According to r2SCAN+rVV10, tetragonal CaGaN in P4/nmm has a mass per unit volume of 4.37 g cm⁻³, a formation energy with respect to competing phases of -9 meV/atom, a cohesive energy E_c of 4.25 eV per atom and a density of states at the Fermi energy of 0.14 per eV per atom. Measurements on CaGaN (phase not stated) find a density of 4.29 g/cm³ (tetragonal).
At the r²SCAN level, orthorhombic LaCoNi4 in Cmmm shows a mass per unit volume of 8.42 g cm⁻³, a formation energy with respect to competing phases of 35 meV/atom, a cohesive energy E_c of 4.72 eV per atom and a density of states at the Fermi energy of 0.75 per eV per atom.
According to r2SCAN+rVV10, orthorhombic CePtGa in Pnma has a mass per unit volume of 10.97 g cm⁻³, a formation energy with respect to competing phases of -62 meV/atom, a cohesive energy E_c of 5.58 eV per atom and a density of states at the Fermi energy of 1.07 per eV per atom.
At the r2SCAN+rVV10 level, tetragonal Ca2Bi in I4/mmm shows a mass per unit volume of 4.91 g cm⁻³, a formation energy with respect to competing phases of -6 meV/atom and a cohesive energy E_c of 3.26 eV per atom.